First-principles data

Crystal & Symmetry & Theory & E_mix (ref. Ag2GeS2Se and Ag2GeS2Te, both Cmc21) [meV/atom] \\
\hline
monoclinic Ag4Ge2S4TeSe & Cm, #8 & DFT-PBEsol & 3.159 \\